{"compound": "Cu4FeGe2S7", "space_group": "C2", "method": "r2SCAN and PBEsol+U", "highest LO frequency of the IR-active modes [cm⁻¹]": 394}
{"compound": "Ba2LaRuO6", "space_group": "R-3", "method": "r2SCAN meta-GGA", "r.m.s. amplitude of thermal vibration of Ba along the c-axis at T = 298 K [angstrom]": 0.101, "Ba RMS displacement ⊥ c at 298 K [angstrom]": 0.098, "r.m.s. amplitude of thermal vibration of La along the c-axis at T = 298 K [angstrom]": 0.070, "La RMS displacement ⊥ c at 298 K [angstrom]": 0.069, "r.m.s. amplitude of thermal vibration of Ru along the c-axis at T = 298 K [angstrom]": 0.058, "Ru RMS displacement ⊥ c at 298 K [angstrom]": 0.058}
{"compound": "beta-AgI", "method": "r2SCAN and r2SCAN+rVV10", "static εr": 6.2, "lab value": "static permittivity = 7 (β, wurtzite)"}
{"compound": "Ba2Bi2O2Te3", "space_group": "C2/m", "method": "r2SCAN+rVV10", "lattice vibrational free energy at 50 K [meV per atom]": 25, "lattice vibrational free energy at 100 K [meV per atom]": 18, "lattice vibrational free energy at 200 K [meV per atom]": -10, "lattice vibrational free energy at 298 K [meV per atom]": -49, "lattice vibrational free energy at 600 K [meV per atom]": -210, "lattice vibrational free energy at 1000 K [meV per atom]": -483}